First-principles data

formula & symmetry & functional & formation energy per atom [eV atom⁻¹] & expt. \\
\hline
Ba$_4$N$_2$Te & P2/m & r2SCAN & -1.0 & - \\
MgAl$_3$GeS$_5$ & P$\bar{3}$m1 & r2SCAN & -1.2 & - \\
KMo2Br7 & Fmm2 & r²SCAN+rVV10 & -1.0 & - \\
double perovskite LiLa$_2$SbO$_6$ & - & r²SCANh & -2.9 & - \\
nickel hydroxide (Ni(OH)$_2$) & Pmn2$_1$ & r²SCAN+U+rVV10 & -1.1 & Ni(OH)2 (P-3m1): formation enthalpy -133 kcal/mol (291 K, solution calorimetry) \\
Mg$_2$SBr$_2$ & R$\bar{3}$m & r²SCAN+rVV10 & -1.7 & - \\
alpha-TiNI & Pmmn & rev-vdW-DF2 & -1.3 & - \\
Zr$_5$CuSn$_3$ & P6$_3$/mcm & PBEsol & -0.6 & - \\
CaTi6O13 & P-1 & r2SCAN & -3.2 & - \\
Ba$_2$CaBiO$_6$ & R$\bar{3}$ & PBE & -2.0 & - \\
ThRh$_2$B$_2$ & Fddd & r2SCAN & -0.7 & - \\
Tm$_3$YO$_6$ & R$\bar{3}$ & PBE & -3.6 & - \\
Tl$_3$NpF$_8$ & I4/mmm & r2SCAN & -2.8 & - \\
Y2Au2In & P4/mbm & r2SCAN & -0.9 & - \\
FrCaI$_3$ & P6$_3$/mmc & r²SCAN+rVV10 & -1.8 & - \\
Rb3NaPd2H4 & P21/m & r2SCAN & -0.3 & - \\
Zr2NbMoCl2 & P4mm & rev-vdW-DF2 & -0.8 & - \\
ZrIrH$_6$Te & C2/m & r2SCAN & -0.3 & - \\
KLuO$_2$ & R$\bar{3}$m & r2SCAN & -3.0 & - \\
LiLaMnGe$_2$ & I$\bar{4}$m2 & r2SCAN & -0.7 & - \\
AgGe$_4$P$_3$ & Amm2 & r2SCAN & 0.0 & - \\
fergusonite praseodymium niobate & - & r2SCAN & -3.4 & - \\
K4ZnP2 & R-3m & r2SCAN & -0.5 & - \\
NiPdP & P$\bar{6}$2m & r2SCAN & -0.5 & - \\